First-principles data

| crystal | system | functional | remark | result |
|---|---|---|---|---|
| clean GaAs (110) | reaction NH3(g) → NH2* + H* (dissociative adsorption; NH2 goes to the Ga atom and H to the As atom) at two bonded surface atoms (bare Ga and bare As), surface cell area 1.35 nm² | HSE06-D3(BJ)//r2SCAN+rVV10 | r2SCAN+rVV10 missed its lab check on barriers | activation energy from the adsorbed state 2.22 eV; E_TS relative to separated reactants 0.86 eV; reverse reaction barrier 1.05 eV |
| dried amorphous SiO2, with strained, exposed Si and 1.4 free OH per nm² | reaction O-H* + AlMe3 → O-AlMe2* + CH4 (first ligand exchange), surface cell area 1.45 nm² | rev-vdW-DF2//r2SCAN+rVV10 | r2SCAN+rVV10 missed its lab check on barriers; one patch of a glass that a learned potential made | activation energy from the adsorbed state 0.32 eV; E_TS relative to separated reactants -0.55 eV; reverse activation energy from the adsorbed products 1.70 eV |
| otherwise passivated Si(001)-(2×1):Cl surface | reaction GeH3SiH3(g) → GeH3* + SiH3* (dissociative adsorption) at the two atoms of one dimer (bare Si and bare Si), 2.36 nm² surface cell | r2SCAN+rVV10 | this method missed its lab check on barriers; a lower path may exist | activation energy from the adsorbed state 0.88 eV; TS energy relative to isolated reactants 0.09 eV; reverse barrier height 2.75 eV |
| β-Si3N4(0001) with NH2 and NH coverages of 6.0 and 6.0 nm⁻² | etch step (*N)2(*NH)SiF + HF(g) + H2O(g) → (*N)2SiF2···*NH2 + H2O(g) (HF adding across the Si-N back bond (to *NH), with H2O as the proton's relay; biaxially strained by +4%), 1.62 nm² supercell | HSE06-D3(BJ)//r2SCAN+rVV10 with a ωB97M-V cluster correction | r2SCAN+rVV10 missed its lab check on barriers; the saddle covers only part of the step | activation energy from the adsorbed state 1.49 eV; ΔE_overall (maximum of later-state minus earlier-state energy, incl. desorption) 1.49 eV |
| clean (111) surface of Al | reaction SiCl4 → SiCl3* + Cl* (dissociative adsorption), surface cell area 1.10 nm² | rev-vdW-DF2//r2SCAN+rVV10 | r2SCAN+rVV10 missed its lab check on barriers | activation energy from the adsorbed state 0.69 eV; E_TS relative to separated reactants 0.32 eV; reverse reaction barrier 1.52 eV; overall activation energy, largest rise from any state to a later one 0.69 eV |
| clean monoclinic ZrO2(001) surface | etch step CH2F2(g) → CH2F (on 1 O and 1 Zr) + F (on 2 Zr), with the surface's Zr-O parted (CH2F2 breaking its C-F bond), surface unit cell of 1.07 nm² | ωB97M-V//r2SCAN+rVV10 | not checked against measurements; the surface is metastable, as it has a lower form | activation energy from the adsorbed state 1.26 eV; transition state energy with respect to the separated reactants 0.47 eV; E_a,rev 3.95 eV |
| H-terminated Ge(110) (one H per surface Ge atom) | etch step (*Ge)(*GeH)2Ge• + CH3Cl(g) → (*Ge)(*GeH)2GeCl + CH3(g) (the dangling bond taking Cl from CH3Cl), 1.36 nm² supercell | RPBE//r2SCAN+rVV10 | r2SCAN+rVV10 missed its lab check on barriers; semilocal DFT tends to lower or remove radicals' barriers | activation energy from the adsorbed state 0.58 eV; TS energy relative to isolated reactants 0.67 eV; reverse activation energy relative to the adsorbed products 0.28 eV; ΔE_overall (maximum of later-state minus earlier-state energy, incl. desorption) 0.67 eV |
| otherwise H-covered Si(001)-2×1, with its top layer of Ge | reaction GeH2C4H9* → GeH3* + CH2C(CH3)2(g) (β-hydride elimination; the group's β H atom goes to the Ge atom that bore the alkyl) at the two atoms of one dimer (Ge-GeH2C4H9 and Ge-H), 2.36 nm² surface cell | HSE06-D3(BJ)//r2SCAN+rVV10 with a CCSD(T) cluster correction | not checked against measurements | barrier height ΔE‡ 3.70 eV; reverse activation energy relative to the adsorbed products 2.70 eV |
| zb-ZnS(110), bare | etch step ClF3(g) → ClF2 (on 1 S and 1 Zn) + F (on 1 Zn) (ClF3 breaking its Cl-F bond), surface unit cell of 1.22 nm² | rev-vdW-DF2//r2SCAN+rVV10 | not checked against measurements; a barrierless path may exist | activation energy from the adsorbed state 0.08 eV; transition state energy with respect to the separated reactants -1.11 eV; E_a,rev 0.33 eV |
| H-covered AlN(000-1) surface | reaction NH2(g) + H* → NH3(g) (abstraction by a radical) at a surface N atom, 0.75 ML H (per top-layer atom), cell area 1.00 nm² | RPBE//r2SCAN+rVV10 | r2SCAN+rVV10 missed its lab check on barriers; the barrier may be largely the molecule's release from another site | activation energy from the adsorbed state 0.33 eV; TS energy relative to isolated reactants 0.15 eV; reverse activation energy relative to the adsorbed products 0.49 eV |
| hydroxylated h-La2O3(0001) with 10.0 OH/nm² | reaction O-La(C5H5)2* + H2O → O-La(C5H5)(OH)* + CpH (co-reactant's ligand exchange; following O-H* + LaCp3 → O-La(C5H5)2* + CpH; the grafted La is bonded to one O and two OH of the surface), surface cell area 1.20 nm² | RPBE//r2SCAN+rVV10 | r2SCAN+rVV10 missed its lab check on barriers; the barrier may be largely the molecule's release from another site; the reference surface relaxed to a lower form; the surface rearranged as it relaxed | activation energy from the adsorbed state 0.70 eV; E_TS relative to separated reactants 0.34 eV; reverse activation energy from the adsorbed products 0.55 eV; ΔE‡_overall, largest rise from any state to a subsequent one, desorption step included 0.70 eV |
| otherwise H-passivated C(111) diamond surface | reaction H(g) + NH2* → NH* + H2(g) (abstraction by a radical) at a surface C atom, H adsorbed on a neighbouring C atom, 0.88 nm² slab cell | HSE06-D3(BJ)//r2SCAN+rVV10 with a CCSD(T) cluster correction | r2SCAN+rVV10 missed its lab check on barriers | activation energy from the adsorbed state 0.60 eV; E_TS relative to separated reactants 0.61 eV; reverse activation energy from the adsorbed products 0.82 eV; ΔE‡_overall, largest rise from any state to a subsequent one, desorption step included 0.61 eV |